Calculated properties

Si(100)-(2×1), with one F on each dimer atom, etch step (*Ge)(*Si)(*SiF)SiF → the surface without it + SiF2(g) (SiF2 leaving, with its neighbour's F; Ge in place of one of the site's Si neighbours), 1.18 nm² cell by r2SCAN+rVV10 (remark: this method missed its lab check on desorption; for the first to leave a perfect terrace) => reaction energy including product desorption 4.75 eV
Hf0.5Zr0.5O2 in the tetragonal P42/nmc phase with 6.25% tin substitution on the cation sublattice, no applied stress, one SQS realization with cell contents Hf15Zr15Sn2O64 by r2SCAN+rVV10 (remark: not checked against measurements) => shortest edge length of the pseudo-cubic unit cell 5.067 Å, intermediate-length cell edge in the pseudocubic setting 5.067 Å, long-axis lattice parameter of the pseudocubic cell 5.209 Å
sinoite (disilicon dinitride oxide), nitrogen-site vacancy (V(N)), q = -2, S = 1/2, approximately C1 symmetry by r2SCAN on HSE06 geometries => net unpaired spin on all nitrogen atoms combined 0.21 electrons, net unpaired spin on all oxygen atoms combined 0.11 electrons, net unpaired spin on all silicon atoms combined 0.68 electrons
interstitial O in amorphous In-Ga-Zn oxide (In:Ga:Zn = 1:3:2), at a site where it rests at charge 0 as a peroxide ion, with O bonded to Zn at 2.06 Å, In at 2.16 Å, Zn at 2.17 Å, and O bonded to Zn at 1.94 Å, Zn at 1.99 Å, Fermi level at the conduction band minimum, against ½O2 by HSE06 (relaxed in HSE06) (remark: a learned potential made the glass; not checked against measurements, and a related check on crystals missed; one site in one model) => energy required to form the defect in charge state 0 1.27 eV, energy required to form the defect in charge state -1 0.10 eV, energy required to form the defect in charge state -2 -1.36 eV
the gas-phase ion-pair formation e⁻ + ZnMe(CF3) → ZnMe⁺ + CF3⁻ + e⁻ by ωB97M-V//ωB97X-D3(BJ) (remark: not checked against measurements) => thermodynamic threshold (T = 0 K) 8.70 eV
self-localized holes in the peroxide configuration (q = +2) in an amorphous In-Ga-O network with 1 In to every 5 Ga, on atoms within a few Å of an O site at the top of the valence band, originally bonded to Ga at 1.77 Å, Ga at 1.79 Å by HISS (remark: a learned potential made the glass; not checked against measurements, and a related check on crystals missed; one site in one model) => (+2/0) defect level below the bottom of the conduction band 2.68 eV, (+2/0) defect level above the top of the valence band 1.49 eV
α-cristobalite SiO2(101) surface with a single-silanol density of 4.9 nm⁻², reaction O-SiH3* + O3 → O-SiH2(OOOH)* (oxidant's insertion; following O-H* + SiH3(NiPr2) → O-SiH3* + HNiPr2; the grafted Si is bonded to one O of the surface), periodic surface cell, 1.63 nm² by ωB97M-V//r2SCAN+rVV10 (remark: not checked against measurements) => adsorption energy before reaction, E(adsorbed) − E(separated) -0.25 eV, reaction energy ΔE, separated reactants → product -4.21 eV
interstitial H in a stack of orthorhombic Hf0.5Zr0.5O2 between TiN(111) electrodes with 5.6 more O per nm², 5.6 Å from the electrode's outer plane at interface 1, in the orthorhombic Hf0.5Zr0.5O2, 6.3×10¹³ per cm² by r2SCAN (remark: one site in one model; the oxide holds a little charge at the Fermi level) => charge state adopted at the electrode's Fermi energy -1 e
gaseous TaCl4(NC4H8), name: tetrachloro(pyrrolidino)tantalum by ωB97M-V//ωB97X-D3(BJ) (remark: not checked against measurements) => vertical IE 9.48 eV, IE_ad 8.35 eV, vertical electron affinity EA_v 1.77 eV, adiabatic electron affinity E_ea 2.08 eV, VDE (anion) 2.43 eV
orthorhombic Cd2Sr in Imma, r²SCAN geometry, a < b < c setting by LAK + Boltzmann transport with a constant relaxation time (remark: the same calculation in r2SCAN missed its lab check on Hall coefficients for a constant mean free path) => ordinary R_H at 295 K (H ∥ a, low-field limit, negative if electron-like) -2.74 ×10⁻¹⁰ m³/C, ordinary R_H at 295 K (H ∥ b, low-field limit, negative if electron-like) 6.18 ×10⁻¹⁰ m³/C, low-field ordinary R_H (295 K, H ∥ c) 2.54 ×10⁻¹⁰ m³/C, direction-averaged initial slope dρ_H/dB of the ordinary Hall resistivity at 295 K (negative if electron-like) 2.00 ×10⁻¹⁰ m³/C
c-[CCHCH(O)CHCH]* + O* → c-[CCCH(O)CHCH]* + OH* on Ir(211) by optB88-vdW//rev-vdW-DF2 (remark: not checked against measurements) => reaction energy with each species adsorbed separately 0.12 eV
melt-quenched amorphous InGaZnO4 (quench rate 270 K/ps), Ga atom (bonded to 5 O; 3.49 Å from the defect) at interstitial H (charge -1; as H on metal; nearest metals Ga at 1.6 Å, Zn at 3.0 Å, In at 3.0 Å, Zn at 3.1 Å and Ga at 3.2 Å) by r2SCAN (remark: not checked against measurements; a learned potential made the glass; usually not the lowest form at this charge; includes a lasting rearrangement of the glass; without the cell's charged background, about 0.2 eV higher per unit of positive charge; with the core hole its sign may differ) => initial-state gallium 1s core-electron binding energy minus its mean value in the film without defects -0.17 eV, Ga 1s BE shift (initial state only, same atom, defective minus pristine) 0.00 eV
monoclinic hafnia, carbon–vacancy complex (C(O)–V(O)), charge-state-specific ground-state geometry by DD-r2SCAN (remark: not checked against measurements) => acceptor ionization energy (0/−1) 4.98 eV, pressure coefficient of the (0/-1) transition level relative to the valence band maximum 6 meV/GPa, pressure coefficient of the (0/-1) transition level relative to the conduction band, as depth below the CBM 2 meV/GPa
ZrO2 with the monoclinic P21/c structure and 12.5% cationic substitution by Sn, no applied stress, one SQS realization with cell contents Zr28Sn4O64 by r2SCAN+rVV10 (remark: not checked against measurements) => B_H 161 GPa, shear modulus (Voigt–Reuss–Hill average) 83 GPa
excess chlorine atom in a-Ti42Si8N50, averaged over structural models, excluding tunneling by r2SCAN + harmonic transition-state theory (remark: not checked against measurements; a most stable site has a host atom moved to another place, and a lower one may have been missed; the glass itself settled at a site, which makes this unsure; a site's energy may be too low, if the glass itself settled; the glass itself settled at a saddle, which makes this unsure; mostly host atoms move at a saddle, so the prefactor is poor; for H in metallic glasses such barriers are mostly above the measured ones; a learned potential made the glass; may be off by several orders of magnitude) => decimal logarithm of diffusivity D in m²·s⁻¹ at T = 25 °C -71.5, decimal logarithm of diffusivity D in m²·s⁻¹ at T = 100 °C -58.6, decimal logarithm of diffusivity D in m²·s⁻¹ at T = 400 °C -35.6
cleavage of adsorbed RhO(hfac) into surface-bound RhO and hexafluoroacetylacetonate fragments on Rh(211), hfac: hexafluoroacetylacetonate by RPBE//rev-vdW-DF2 (remark: the barrier may be too low, as DFT didn't follow the whole path; the saddle is mainly another motion than the bond's breaking) => activation barrier relative to the adsorbed reactant 0.20 eV